DFT results

- Ru6 cluster adsorbed on monolayer MoSe$_2$, before reaction with the surface: HSE06+D3(BJ)//r²SCAN+rVV10 (remark: the same calculation in r2SCAN+rVV10 missed its lab check; the program warned about an electronic state; its magnetic state differs between methods) energy of the heaped or upright form less the flat-lying form -2.33 eV
- RuTi (Pm-3m), hydrogen at an interstitial site (H$_\text{i}$), H$_2$ partial pressure of 1 bar, provided no compound precipitates: RPBE on rescaled r²SCAN geometries (remark: not checked against measurements) log10 of the solubility in H atoms per host atom (100 °C) -11.6, log10 of the solubility in H atoms per host atom (400 °C) -7.6, log10 of the solubility in H atoms per host atom (800 °C) -5.8
- HfN (Fm-3m), migration of the hafnium vacancy, diffusion of a constituent element: PBEsol on r²SCAN geometries (remark: not checked against measurements; activation energies built on it missed their lab check) migration barrier (in all three dimensions) 4.90 eV
- defect complex V_O + 2 H near the heterointerface of an amorphous HfO$_2$ film on amorphous InGaZnO$_4$, at a depth of 0.0 Å in amorphous HfO$_2$ from interface 1: HSE (remark: one site in one model; one charge is only metastable; the passivant doesn't stay bonded at the defect; the defect moves or rebonds away from this site; includes a wider rearrangement of the stack; its depth differs with its charge; this method missed its lab check) transition level above valence band of amorphous InGaZnO4 (+4/+3) 3.91 eV
- wurtzite AlN (P63mc), vacancy of Al, net spin 3 μB at charge 0 and 2 μB at charge -1: DD-r²SCAN (remark: such values missed their lab check) vertical emission energy if radiative (electron capture at charge 0) 3.43 eV, vertical photoionization energy (electron release from charge -1) 4.85 eV, vertical emission energy if radiative (hole capture at charge -1) 1.80 eV, vertical photoionization energy (hole release from charge 0) 3.22 eV
- SiHCl$_3$ adsorbed on TiN(111) with O occupying all sites of the next N layer, adsorbed as the whole molecule, 1.08 per square nanometre: r²SCAN+rVV10 (remark: an idealized termination) shortest nonbonded distance from adsorbate Cl to surface Ti 3.87 Å, largest change in Si-Cl bond length on adsorption 0.001 Å, largest change in Si-H bond length on adsorption 0.000 Å
- clean Mo(110) surface, reaction Mo(CO)6 → Mo(CO)6* (between the inhibitors) at a full inhibitor layer of (dimethylamino)trimethylsilane (bound by SiMe3(NMe2) → SiC5H14N* + ½ H2; 2.0 per nm²), surface cell area 1.54 nm²: optB88-vdW//r²SCAN+rVV10 (remark: not checked against measurements; its electronic state is in doubt; the inhibitors move aside, over an unknown barrier; the top may be a constrained point on the way into the layer) activation barrier (from the adsorbed state) 0.84 eV
- wurtzite GaN (P63mc), Ir on Ga's site, net spin 0 μB at charge +2 and 1 μB at charge +1: r²SCAN (remark: such values missed their lab check) relaxation energy (charge +2, from the geometry of charge +1) 0.55 eV, Huang Rhys factor (charge +2, from the geometry of charge +1) 13, effective phonon energy (charge +2, along the +2/+1 configuration coordinate) 37 meV, relaxation energy (charge +1, from the geometry of charge +2) 0.58 eV, Huang Rhys factor (charge +1, from the geometry of charge +2) 13, effective phonon energy (charge +1, along the +2/+1 configuration coordinate) 37 meV
- zinc-blende GeSi (F-43m), interstitial W, ordered model, neutral: HSE (remark: from a small supercell, whose images affect the defect strongly) distance from W to Si (the 4 nearest Si) 2.45 Å, stretching force constant between W and Si (the 4 nearest Si) 6.1 eV/Å², distance from W to Ge (the 6 nearest Ge) 2.82 Å, stretching force constant between W and Ge (the 6 nearest Ge) 3.2 eV/Å²
- gas-phase reaction As(iPr)3 → As(iPr)2 + iPr: ωB97M-V//PBE0-D3(BJ) bond dissociation enthalpy at 298 K 240.8 kJ/mol, Gibbs energy of reaction at 298 K and 1 bar 179 kJ/mol, Gibbs energy of reaction at 500 K and 1 bar 137 kJ/mol, Gibbs energy of reaction at 700 K and 1 bar 95 kJ/mol
- clean NiSi(010) surface (indexed in Pnma with b as the shortest axis), surface Ni atom (bonded to 6 Si, and to Ru of the adsorbate; 1.5 Å below the adsorbate-free surface's top heavy atom) beside reacted RuO4 (split into O3Ru (on Ni and Si) and O (on Si)), adsorbed at an areal density of 0.89/nm²: RPBE ΔSCF on r²SCAN+rVV10 geometries (remark: its lab check passed, but had no case like this; the thin slab distorts; the surface is metastable, as it has a lower form; its calibration, in a metal, may not carry over; other products may be lower) core-level Ni 2p3/2 binding energy (from the Fermi level, calibrated to one measured line) 853.43 eV
- a free-standing (110) film of 12 cation layers cut from cubic (Fm-3m) ZrO2, bare, held to its symmetry: r²SCAN+rVV10 (remark: not checked against measurements; keeps its phase only while its symmetry is held) mean cation Bader charge in cation layer 1 (counted from the surface, mean of both faces) 2.61 e, mean cation Bader charge in cation layer 2 (counted from the surface, mean of both faces) 2.69 e, mean cation Bader charge in cation layer 3 (counted from the surface, mean of both faces) 2.71 e, mean cation Bader charge in cation layer 4 (counted from the surface, mean of both faces) 2.71 e, mean cation Bader charge in cation layer 5 (counted from the surface, mean of both faces) 2.71 e, mean cation Bader charge in cation layer 6 (counted from the surface, mean of both faces) 2.72 e
- surface decomposition of CH$_3$NCH* to CH$_2$NCH* + H* on the Si termination of TaSi$_2$(10-12): r²SCAN+rVV10//rev-vdW-DF2 (remark: the same calculation in rev-vdW-DF2 missed its lab check) activation barrier from the adsorbed reactant 1.34 eV
- gas-phase dissociative ionization e⁻ + SnMe(NH2)2 → SnMe(NH2) + NH2⁺ + 2 e⁻: B2GP-PLYP-D3(BJ)//ωB97X-D3(BJ) (remark: not checked against measurements) thermochemical threshold energy at 0 K 12.62 eV
- RuAl (Pm-3m), Al vacancy: r²SCAN (remark: not checked against measurements; its lowest form is Ru vacancy plus Ru on Al's site; uses lower magnetic states in which it wasn't relaxed) migration volume -0.1 Å³, Vineyard attempt frequency 59 THz, magnitude of the saddle's imaginary frequency 2.2 THz
- regular network Si-O bond near the interface of a-SiO$_2$ with an a-La$_2$O$_3$ overlayer, 2.7 Å into the amorphous SiO2 from interface 1, total charge 0, reaction: Si-O + H2O → Si-OH + H-O: HISS (remark: one path at one site in one model; more than one step, with one saddle converged; not checked against measurements) forward barrier 0.04 eV, reverse barrier 1.85 eV
- gas-phase reaction As(NMe2) → As + NMe2: a collision-limit estimate on r²SCAN-D4//PBE0-D3(BJ) (remark: not checked against measurements; a ground state's spin is unsure) log10 of an upper bound on the high-pressure rate constant in s⁻¹ (200 °C) -5.2, log10 of an upper bound on the high-pressure rate constant in s⁻¹ (300 °C) -1.4, log10 of an upper bound on the high-pressure rate constant in s⁻¹ (400 °C) 1.3
- Al$_2$Ti (Cmmm), titanium antisite on the aluminum site (Ti$_\text{Al}$), Al(2d), setting with a < b: PBEsol + defect scattering theory (remark: not checked against measurements; it's magnetic in only some functionals) residual resistivity in the dilute limit (averaged over directions) 26.6 μΩ cm per at.%
- ScAu$_4$ (I4/m), cell and coordinates from the r²SCAN meta-GGA: LAK + Boltzmann transport with a constant mean free path (remark: the same calculation in r2SCAN missed its lab check) apparent carrier density from the size of the mean Hall coefficient at 295 K 2.24 ×10²² cm⁻³, Hall mobility at 295 K per nm of mean free path 1.69 cm²/(V s)
- a-InGaZnO (In:Ga:Zn = 4:2:3), O atom (bonded to 1 In, 1 Ga and 1 Zn at 1.83 to 2.16 Å), pristine, quenched model 3: LAK on r²SCAN geometries (remark: such values missed their lab check; a learned potential made the glass) quadrupole coupling C_Q of ¹⁷O 2.61 MHz
- the gas-phase dissociative electron attachment e⁻ + InMe2(NHtBu) → InMe(NHtBu)⁻ + CH3: PBE0-D3(BJ)//ωB97X-D3(BJ) (remark: not checked against measurements) thermochemical threshold energy at 0 K 1.13 eV
- HfO$_2$ (polar orthorhombic Pca2₁) doped with Ca on 3.12% of the cation sublattice and charge-balanced by vacancies on 1.56% of O sites, biaxially strained (0%) (111) film, single Hf$_{31}$CaO$_{63}$ SQS, coherent polarization reversal, O-crossing path through Pbcm (cation planes traversed): GGA-PBEsol (remark: the same calculation in r2SCAN+rVV10 missed its lab check; real films switch at far lower fields) intrinsic coercive field from the path's steepest slope (forward) 19.8 MV/cm, intrinsic coercive field from the path's steepest slope (backward) 18.6 MV/cm
- amorphous-phase InGaZnO$_4$, O atom (bonded to 2 Ga and 1 Zn; to 2 Ga and 2 Zn without the defect; 2.74 Å from the defect) at an O vacancy holding two H (charge 0; as two H on metals; the missing O was bonded to 1 In and 2 Ga; nearest metals Ga at 2.0 Å, Ga at 2.0 Å, In at 2.4 Å, Zn at 2.9 Å and Zn at 3.0 Å): r²SCAN (remark: such values missed their lab check; a learned potential made the glass) quadrupole coupling C_Q of ¹⁷O 3.55 MHz, field-gradient asymmetry η 0.41
- gaseous P(SH), name: (sulfanyl)phosphorus: ωB97M-V//ωB97X-D3(BJ) (remark: a ground state's spin is unsure) ground-state spin multiplicity 3